Simulation summary

According to rev-vdW-DF2//r2SCAN+rVV10, aniline adsorbed on hydroxylated anatase TiO2(001), with 4.7 terminal OH per nm² (undissociated, 0.78 molecules/nm²) (remark: not checked against measurements; the real surface's reconstruction is left out) has an electronic adsorption energy ΔE_ads, exothermic negative of -0.88 eV.